We ran HSE06 on the Pt-Sn compound Pt5Sn2 [P4/mmm] and found that its formation enthalpy is -0.53 eV per atom. When As(Sb) (5-fold site) in La2PtNi4Sb3 (lanthanum platinum nickel antimonide) [C222] (1 in 9) is calculated with MACE-MPA-0 (machine-learned potential), the substitution energy is -0.48 eV. We ran HSE06 on neutral V(P) (site 3 of 4) in ordered AlP0.8Sb0.2 [Cm] (30-atom cell) and found that its calculated energy separation between the highest filled and lowest empty states is 0.000 eV. We ran PBEsol on Pd substituting for Lu in LuVO4 [C2/c] (1 in 4) and found that its calculated energy separation between the highest filled and lowest empty states is 0.330 eV. We ran PBEsol on the (100) face of Nb2CuSi2 (niobium copper silicide) [Immm] (5.5 Å film) and found that its surface energy per unit area is 2.71 J/m^2. When In(Zn) (site 3 of 4) in Zn6SSe5 [Pmm2] (1 in 24) is calculated with r²SCAN, the calculated largest energy gap near the Fermi level is 1.702 eV and the calculated energy separation between the highest filled and lowest empty states is 0.000 eV. We ran HSE06 on the (001) surface of CaZnO2 [Pnma] (5.3 Å film) and found that its surface energy per unit area is 0.83 J/m^2. When Y(La) (8-fold site) in Sr-Mg-La compound SrMg4La5 [P4/mmm] (1 in 20) is calculated with r²SCAN, the a is 4.013 Å, the c is 21.32 Å, the ⟨dNN⟩ (dopant site, 8-fold coordination) is 3.354 Å and the relative variation of the volume per atom is -0.581 %.